Relaxed structures from a DFT study of these cases:
- solid Cu(tmeda)(C6F12O3) (C6F12O3 has SMILES [O-]C(OC([O-])(C(F)(F)F)C(F)(F)F)(C(F)(F)F)C(F)(F)F); molecular crystal
- gaseous Cu(tmeda)(C6F12O3) (C6F12O3 has SMILES [O-]C(OC([O-])(C(F)(F)F)C(F)(F)F)(C(F)(F)F)C(F)(F)F)

They can include metastable forms, forms that only their symmetry keeps from distorting, and reference structures, such as a clean host or a free molecule. Many lattices were held, and may come from another functional.

The crystal (24 C, 2 Cu, 24 F, 32 H, 4 N and 6 O atoms, net moment 2 μB), relaxed in rev-vdW-DF2 with the lattice free:
92
Lattice="8.8379 -0.0689 0.1539 3.3704 9.1599 0.1354 4.0042 -0.504 11.4459" pbc="T T T"
Cu 3.371 9.071 0.149
C 1.264 2.457 0.23
F 4.341 3.893 0.237
N 1.687 1.029 0.305
C 3.822 6.291 0.299
N 7.788 1.565 0.373
F 6.028 5.275 0.491
H 5.951 0.607 0.736
H 1.994 3.107 0.74
F 8.973 5.899 0.709
H 8.345 3.569 0.876
C 8.721 2.539 0.999
C 6.575 1.38 1.202
H 6.017 2.329 1.27
C 2.225 0.695 1.644
H 3.146 1.276 1.841
C 3.45 6.151 1.829
H 5.816 8.779 1.808
H 8.748 2.323 2.079
H 6.859 1.061 2.214
F 11.455 5.041 2.262
H 1.486 0.93 2.424
F 11.672 7.213 2.448
F 4.57 5.99 2.595
H 7.513 6.893 2.755
H 9.264 7.164 3.031
H 8.147 8.555 3.066
C 8.256 7.491 3.317
F 6.162 3.412 3.543
F 4.012 3.043 3.709
F 8.222 0.605 4.244
C 5.138 3.274 4.43
H 10.299 5.81 4.378
H 7.874 5.207 4.475
H 5.931 7.106 4.599
F 9.174 2.513 4.741
O 5.349 0.943 4.793
N 8.044 7.325 4.774
H 6.535 8.793 4.805
H 12.056 7.095 5.025
F 4.99 4.478 5.06
C 6.667 7.749 5.115
C 8.302 5.92 5.203
C 8.737 1.34 5.283
C 5.441 2.105 5.44
C 9.798 5.709 5.352
F 9.832 0.665 5.726
H 10.022 4.7 5.735
Cu 9.415 8.486 5.744
O 6.74 2.516 5.939
C 11.828 6.851 6.072
F 3.147 2.399 6.192
H 7.783 5.754 6.16
H 6.514 7.678 6.201
H 12.306 5.892 6.338
N 10.364 6.749 6.254
C 7.658 1.508 6.423
C 4.419 2.193 6.648
H 12.208 7.644 6.726
O 7.166 0.332 6.809
F 4.398 1.023 7.353
F 8.96 3.356 7.369
F 4.69 3.187 7.531
C 8.3 2.201 7.677
C 10.087 6.454 7.68
H 9.014 6.306 7.846
H 10.626 5.538 7.986
F 9.192 1.379 8.293
F 6.247 5.633 8.291
H 10.433 7.3 8.288
F 7.337 2.509 8.578
F 13.892 7.402 8.597
F 7.192 7.514 8.906
C 6.06 6.757 9.032
H 6.293 0.407 9.718
H 12.277 1.596 9.811
H 10.75 0.698 10.028
F 9.021 4.638 10.006
F 13.023 4.618 10.099
C 11.394 1.477 10.453
H 10.845 2.434 10.487
F 12.167 6.596 10.513
H 5.261 2.248 10.615
C 6.704 0.207 10.717
C 14.584 6.419 10.706
H 7.606 0.832 10.861
C 13.171 5.745 10.853
H 10.338 8.305 10.934
O 6.647 5.431 10.977
C 8.816 4.632 11.343
O 14.568 7.549 11.408
O 8.421 6.951 11.496

A free molecule (12 C, 1 Cu, 12 F, 16 H, 2 N and 3 O atoms, net moment 1 μB), relaxed in rev-vdW-DF2:
46
pbc="F F F"
H 2.354 -0.434 2.162
H 0.778 -0.243 2.977
H 2.159 0.83 3.428
H -0.618 1.629 2.511
H -0.108 2.903 1.373
H 0.707 2.766 2.967
H 3.043 0.068 -1.027
H 3.076 1.063 -2.522
H 1.92 -0.312 -2.358
H -0.225 2.589 -1.912
H 1.179 2.549 -3.035
H 0.088 1.12 -2.875
H 3.19 1.207 0.851
H 2.737 2.758 1.593
H 2.871 2.919 -0.933
H 1.237 3.274 -0.33
F -2.494 -1.518 3.271
F -3.694 -2.674 1.844
F -1.581 -3.175 2.169
F -2.588 0.867 -0.225
F -4.242 -0.515 0.176
F -3.344 0.632 1.818
F -0.411 -4.195 -0.724
F 0.901 -3.105 -2.106
F 0.884 -2.592 0.024
F -2.873 -1.333 -2.694
F -1.082 -2.102 -3.693
F -2.373 -3.468 -2.558
O -2.007 -2.032 -0.236
O -0.825 -0.637 1.307
O -0.466 -0.67 -1.459
C -2.461 -2.149 2.066
C -3.07 -0.053 0.667
C 0.082 -2.971 -1.019
C -1.849 -2.214 -2.573
C -1.993 -1.174 0.923
C -1.022 -1.878 -1.278
C 1.657 0.293 2.601
C 0.243 2.198 2.139
C 2.425 0.503 -1.825
C 0.561 1.952 -2.34
C 2.374 1.94 0.943
C 1.991 2.478 -0.429
N 1.218 1.247 1.559
N 1.395 1.398 -1.251
Cu 0.256 0.259 0.03

A free molecule (12 C, 1 Cu, 12 F, 16 H, 2 N and 3 O atoms, net moment 1 μB), relaxed in rev-vdW-DF2:
46
pbc="F F F"
H 2.381 -0.542 2.065
H 0.829 -0.375 2.932
H 2.236 0.654 3.4
H -0.559 1.536 2.591
H -0.05 2.865 1.519
H 0.795 2.623 3.085
H 3.006 1.181 -2.569
H 1.876 -0.218 -2.413
H 3.044 0.131 -1.113
H 0.014 1.219 -2.817
H -0.284 2.641 -1.78
H 1.083 2.668 -2.949
H 3.206 1.161 0.824
H 2.781 2.681 1.641
H 2.85 2.954 -0.877
H 1.229 3.278 -0.222
F -2.653 -1.413 3.196
F -3.815 -2.569 1.737
F -1.732 -3.113 2.17
F -2.542 0.917 -0.328
F -4.231 -0.446 -0.018
F -3.419 0.702 1.667
F 0.954 -3.169 -2.002
F 0.89 -2.571 0.104
F -0.402 -4.191 -0.611
F -2.776 -1.398 -2.782
F -0.944 -2.187 -3.685
F -2.274 -3.525 -2.564
O -2.013 -2.015 -0.273
O -0.878 -0.606 1.29
O -0.419 -0.692 -1.466
C -2.58 -2.069 2.006
C -3.085 0.006 0.539
C 0.109 -2.984 -0.943
C -1.755 -2.27 -2.594
C -2.038 -1.129 0.865
C -0.982 -1.894 -1.275
C 1.706 0.169 2.56
C 0.304 2.112 2.236
C 2.39 0.585 -1.87
C 0.495 2.033 -2.261
C 2.397 1.893 0.966
C 1.982 2.489 -0.372
N 1.251 1.181 1.581
N 1.37 1.442 -1.225
Cu 0.257 0.257 0.035
